According to r2SCAN+rVV10, Ca3Mg2Cu2Sb4 (P-3m1) (at 300 K) has a median speed (heat carriers along the best direction) of 1.7 km/s and a median lifetime (heat carriers along the best direction) of 9.7 ps. At the r2SCAN level, ordered Ga0.5Al0.5F3 (R-3) (at 300 K) shows a cubic forces at classical thermal displacements percent of harmonic of 16, a four phonon percent of heat carrying phonons scattering of 6 and a tunnelling percent of conductivity of 3.